DFT results

DFT-r2SCAN predicts that the (100) surface plane of Cl4 H1 Na5 [I4/mmm, No. 139] (d_slab = 5.9 Å) has a surface energy γ of 0.4 J/m².
MACE-MPA-0 (machine-learned potential) predicts that the (11-20) surface plane of Ba1 Ga1 H1 Sn1 [P3m1, No. 156] (d_slab = 6.8 Å) (remark: doubtful: the cells may differ in a second way, such as a distortion that only some of them made, so their differences needn't come from the stated change) has a surface energy γ of 0.6 J/m².
DFT-PBEsol gives the (11-20) surface of Zr4ZnInC2 [P-6m2] (5.0 Å film) a surface energy γ of 2.1 J/m².
TM predicts that the (001) surface plane of La1 Sn1 [Cmcm, No. 63] (d_slab = 6.6 Å) (remark: doubtful: it includes the strain energy of another functional's geometry) has a surface energy γ of 1.1 J/m².
r2SCAN+rVV10 predicts that the (110) surface plane of Cr4 V5 [I4/mmm, No. 139] (d_slab = 12.3 Å) has a surface energy γ of 3.3 J/m².
r2SCAN+SOC gives the (110) surface plane of Au5 Ca4 In1 [P4/mmm, No. 123] (d_slab = 10.1 Å) (remark: doubtful: it includes the strain energy of another functional's geometry) a surface energy γ of 0.7 J/m².
mBEEF gives the (010) surface plane of Cu2 Si1 Te3 [Cc, No. 9] (d_slab = 12.5 Å) (remark: doubtful: it includes the strain energy of another functional's geometry) a surface energy γ of 0.4 J/m².
DFT-r2SCAN predicts that the (110) surface plane of Ag1 Sr4 [Fdd2, No. 43] (d_slab = 10.4 Å) has a surface energy γ of 0.4 J/m².
DFT-PBEsol gives the (10-10) surface plane of Al3 Ir2 Rh1 Zr3 [P-62m, No. 189] (d_slab = 6.1 Å) a surface energy γ of 2.3 J/m².
PET-OMat-S (machine-learned potential) predicts that the (010) surface of CaO2 [Pna21] (7.2 Å film) has a surface energy γ of 1.2 J/m².
r2SCAN+SOC predicts that the (11-20) surface plane of Al1 Au6 La2 [P-3m1, No. 164] (d_slab = 9.4 Å) (remark: doubtful: it includes the strain energy of another functional's geometry) has a surface energy γ of 0.9 J/m².
DFT-PBEsol predicts that the (100) surface of Ir2Co [C2/m] (14.0 Å film) has a surface energy γ of 3.3 J/m².
DFT-r2SCAN predicts that the (110) surface plane of Ge4 V1 W1 [P4/mmm, No. 123] (d_slab = 6.9 Å) has a surface energy γ of 1.7 J/m².
r2SCAN+SOC predicts that the (10-10) surface plane of Br2 Sn1 [P6_3/m, No. 176] (d_slab = 14.3 Å) (remark: doubtful: it includes the strain energy of another functional's geometry) has a surface energy γ of 0.1 J/m².
DFT-HSE06 gives the (010) surface plane of Ta11 W1 [Cmmm, No. 65] (d_slab = 6.9 Å) (remark: doubtful: it includes the strain energy of another functional's geometry) a surface energy γ of 2.7 J/m².
DFT-r2SCAN gives the (101) surface plane of Co1 Ga1 Zr4 [P4/mcc, No. 124] (d_slab = 4.1 Å) a surface energy γ of 1.8 J/m².
PET-OMat-S (machine-learned potential) gives the (010) surface plane of Al6 Ni5 Pt1 [Cmmm, No. 65] (d_slab = 18.5 Å) a surface energy γ of 1.5 J/m².
DFT-PBEsol predicts that the (11-20) surface plane of Hg2 Se1 Te4 Zn3 [R3m, No. 160] (d_slab = 6.5 Å) has a surface energy γ of 0.3 J/m².
DFT-PBEsol gives the (100) surface plane of In2 Pd1 [I4/mcm, No. 140] (d_slab = 6.5 Å) a surface energy γ of 1.0 J/m².
DFT-r2SCAN predicts that the (110) surface of Y5PtTe4 [I4/mmm] (6.0 Å film) has a surface energy γ of 0.5 J/m².
DFT-r2SCAN gives the (100) surface plane of H1 O1 Se1 Y1 [P2_1/m, No. 11] (d_slab = 5.1 Å) a surface energy γ of 0.5 J/m².
r2SCAN+D3(BJ)-ATM gives the (11-20) surface plane of Ag3 In1 Mg2 [P-3m1, No. 164] (d_slab = 9.4 Å) a surface energy γ of 1.0 J/m².
DFT-r2SCAN predicts that the (10-10) surface plane of Ca2 Cd1 O3 [P-3m1, No. 164] (d_slab = 11.7 Å) has a surface energy γ of 2.0 J/m².
DFT (LDA) gives the (100) surface plane of K1 S1 Tl1 [P2_1/m, No. 11] (d_slab = 5.6 Å) (remark: doubtful: it includes the strain energy of another functional's geometry) a surface energy γ of 0.3 J/m².
DFT-HSE06 predicts that the (100) surface plane of La1 Rh2 Ti2 [I4/mmm, No. 139] (d_slab = 6.4 Å) (remark: doubtful: it includes the strain energy of another functional's geometry) has a surface energy γ of 1.7 J/m².
DFT-HSE06 gives the (001) surface plane of F4 Mg1 Mn1 [C2/c, No. 15] (d_slab = 5.5 Å) a surface energy γ of 0.6 J/m².
DFT-r2SCAN predicts that the (11-20) surface of Sc4InSnC2 [P-6m2] (5.0 Å film) has a surface energy γ of 1.6 J/m².
mBEEF predicts that the (0001) surface plane of Co2 Ga2 Sn1 [P-3m1, No. 164] (d_slab = 14.6 Å) (remark: doubtful: it includes the strain energy of another functional's geometry) has a surface energy γ of 1.6 J/m².
DFT (LDA) gives the (110) surface plane of In1 Ta3 [P4/mmm, No. 123] (d_slab = 9.6 Å) (remark: doubtful: it includes the strain energy of another functional's geometry) a surface energy γ of 2.2 J/m².
PET-OMat-S (machine-learned potential) predicts that the (311) surface plane of L12 Ni3In (d_slab = 4.4 Å) has a surface energy γ of 1.4 J/m².
SCAN gives the (110) surface of zinc-blende AlAs [F-43m] (12.1 Å film) (remark: doubtful: it includes the strain energy of another functional's geometry) a surface energy γ of 0.9 J/m².
MACE-MPA-0 (machine-learned potential) predicts that the (001) surface plane of Ag3 Al1 [C2/c, No. 15] (d_slab = 7.0 Å) has a surface energy γ of 0.7 J/m².